- LiFeW₂O₈ [C2/c, No. 15]: r²SCAN+U single-crystal elastic constant C44 73.9 GPa, single-crystal elastic constant C55 71.9 GPa, single-crystal elastic constant C66 42.0 GPa, single-crystal elastic constant C15 8.5 GPa, single-crystal elastic constant C25 3.7 GPa, single-crystal elastic constant C35 13.3 GPa
- Y₄SbAsSe₂ [P2/m, No. 10]: r²SCAN+rVV10 single-crystal elastic constant C11 138 GPa, single-crystal elastic constant C12 38.8 GPa, single-crystal elastic constant C13 55.1 GPa, single-crystal elastic constant C22 141 GPa, single-crystal elastic constant C23 56.5 GPa, single-crystal elastic constant C33 124 GPa
- Ba₂Au₃As [Fmmm, No. 69]: r2SCAN meta-GGA single-crystal elastic constant C11 67.9 GPa, single-crystal elastic constant C12 30.4 GPa, single-crystal elastic constant C13 32.5 GPa, single-crystal elastic constant C22 97.6 GPa, single-crystal elastic constant C23 60.3 GPa, single-crystal elastic constant C33 91.3 GPa
- Cr₄AsP₃ [Pmm2, No. 25]: r2SCAN meta-GGA single-crystal elastic constant C11 205 GPa, single-crystal elastic constant C12 89.2 GPa, single-crystal elastic constant C13 47.2 GPa, single-crystal elastic constant C22 183 GPa, single-crystal elastic constant C23 79.9 GPa, single-crystal elastic constant C33 155 GPa
- FeNi4Pd [C2/m]: r2SCAN meta-GGA single-crystal elastic constant C11 322 GPa, single-crystal elastic constant C12 169 GPa, single-crystal elastic constant C13 126 GPa, single-crystal elastic constant C22 270 GPa, single-crystal elastic constant C23 171 GPa, single-crystal elastic constant C33 313 GPa
- Al₂TeS₄ [I4/m, No. 87]: r2SCAN meta-GGA single-crystal elastic constant C11 53.9 GPa, single-crystal elastic constant C12 -13.3 GPa, single-crystal elastic constant C13 11.9 GPa, single-crystal elastic constant C33 103 GPa, single-crystal elastic constant C44 20.0 GPa, single-crystal elastic constant C66 16.6 GPa
- Ni₂ScSbO₆ [R3, No. 146]: r²SCAN+U single-crystal elastic constant C11 316 GPa, single-crystal elastic constant C12 142 GPa, single-crystal elastic constant C13 131 GPa, single-crystal elastic constant C33 287 GPa, single-crystal elastic constant C44 102 GPa, single-crystal elastic constant C14 -5.2 GPa
- AgCrHfS₄ [P2/m, No. 10]: r2SCAN meta-GGA single-crystal elastic constant C11 129 GPa, single-crystal elastic constant C12 39.1 GPa, single-crystal elastic constant C13 34.1 GPa, single-crystal elastic constant C22 142 GPa, single-crystal elastic constant C23 35.0 GPa, single-crystal elastic constant C33 75.1 GPa
- 3R β-copper(I) thiocyanate [R3m, No. 160]: r2SCAN meta-GGA single-crystal elastic constant C11 58.1 GPa, single-crystal elastic constant C12 32.7 GPa, single-crystal elastic constant C13 35.6 GPa, single-crystal elastic constant C33 223 GPa, single-crystal elastic constant C44 8.0 GPa, single-crystal elastic constant C14 1.9 GPa
- YPd₂Al₂ [P4/nmm, No. 129]: r2SCAN meta-GGA single-crystal elastic constant C11 134 GPa, single-crystal elastic constant C12 93.5 GPa, single-crystal elastic constant C13 113 GPa, single-crystal elastic constant C33 135 GPa, single-crystal elastic constant C44 39.1 GPa, single-crystal elastic constant C66 23.4 GPa
- Ca₅In₂As₆ [Pbam, No. 55]: r²SCAN+rVV10 single-crystal elastic constant C44 32.0 GPa, single-crystal elastic constant C55 25.6 GPa, single-crystal elastic constant C66 38.6 GPa
- Co₂VS₃ [P2₁/m, No. 11]: r²SCAN+rVV10 single-crystal elastic constant C46 23.2 GPa
- C₁₆H₄₀CuN₁₄ [I4/m, No. 87]: r²SCAN+rVV10 single-crystal elastic constant C11 17.4 GPa, single-crystal elastic constant C12 8.7 GPa, single-crystal elastic constant C13 8.6 GPa, single-crystal elastic constant C33 18.7 GPa, single-crystal elastic constant C44 1.7 GPa, single-crystal elastic constant C66 1.7 GPa
- Sm₂CoGe₂ [C2/m, No. 12]: r2SCAN meta-GGA single-crystal elastic constant C44 62.5 GPa, single-crystal elastic constant C55 45.1 GPa, single-crystal elastic constant C66 63.7 GPa, single-crystal elastic constant C15 -10.4 GPa, single-crystal elastic constant C25 3.8 GPa, single-crystal elastic constant C35 6.0 GPa
- Ba4Cu2O7 [P21/c]: r2SCAN meta-GGA single-crystal elastic constant C11 164 GPa, single-crystal elastic constant C12 59.4 GPa, single-crystal elastic constant C13 70.0 GPa, single-crystal elastic constant C22 137 GPa, single-crystal elastic constant C23 53.7 GPa, single-crystal elastic constant C33 145 GPa
- SrPdIn₅ [P4/mmm, No. 123]: r2SCAN meta-GGA single-crystal elastic constant C11 98.4 GPa, single-crystal elastic constant C12 28.4 GPa, single-crystal elastic constant C13 33.3 GPa, single-crystal elastic constant C33 86.8 GPa, single-crystal elastic constant C44 24.0 GPa, single-crystal elastic constant C66 27.9 GPa
- RbLuO₂ [R3̄m, No. 166]: r2SCAN meta-GGA single-crystal elastic constant C11 209 GPa, single-crystal elastic constant C12 54.8 GPa, single-crystal elastic constant C13 37.2 GPa, single-crystal elastic constant C33 177 GPa, single-crystal elastic constant C44 38.0 GPa, single-crystal elastic constant C14 7.7 GPa
- NdCoSi₃ [I4mm, No. 107]: r2SCAN meta-GGA single-crystal elastic constant C11 221 GPa, single-crystal elastic constant C12 71.0 GPa, single-crystal elastic constant C13 77.1 GPa, single-crystal elastic constant C33 244 GPa, single-crystal elastic constant C44 78.0 GPa, single-crystal elastic constant C66 73.6 GPa
- TaCoNiRu [Pmmm, No. 47]: r2SCAN meta-GGA single-crystal elastic constant C11 314 GPa, single-crystal elastic constant C12 222 GPa, single-crystal elastic constant C13 156 GPa, single-crystal elastic constant C22 376 GPa, single-crystal elastic constant C23 192 GPa, single-crystal elastic constant C33 335 GPa
- Y3Rh2Pt [P4/mmm]: r2SCAN meta-GGA single-crystal elastic constant C11 157 GPa, single-crystal elastic constant C12 104 GPa, single-crystal elastic constant C13 94.2 GPa, single-crystal elastic constant C33 166 GPa, single-crystal elastic constant C44 37.9 GPa, single-crystal elastic constant C66 37.6 GPa
- BiCrSe₃ [P2₁/m, No. 11]: r²SCAN+rVV10 single-crystal elastic constant C11 92.6 GPa, single-crystal elastic constant C12 28.5 GPa, single-crystal elastic constant C13 17.5 GPa, single-crystal elastic constant C22 99.7 GPa, single-crystal elastic constant C23 16.8 GPa, single-crystal elastic constant C33 39.8 GPa
- Zr₃CS₃ [P2₁/m, No. 11]: r2SCAN meta-GGA single-crystal elastic constant C11 168 GPa, single-crystal elastic constant C12 60.0 GPa, single-crystal elastic constant C13 30.0 GPa, single-crystal elastic constant C22 230 GPa, single-crystal elastic constant C23 29.7 GPa, single-crystal elastic constant C33 201 GPa
- Sc₇Rh₂S₂ [Imm2, No. 44]: r2SCAN meta-GGA single-crystal elastic constant C44 38.2 GPa, single-crystal elastic constant C55 55.9 GPa, single-crystal elastic constant C66 55.9 GPa
- Ca₃Rh₂Ga₄ [C2/m, No. 12]: r2SCAN meta-GGA single-crystal elastic constant C11 78.8 GPa, single-crystal elastic constant C12 46.6 GPa, single-crystal elastic constant C13 39.3 GPa, single-crystal elastic constant C22 133 GPa, single-crystal elastic constant C23 39.2 GPa, single-crystal elastic constant C33 116 GPa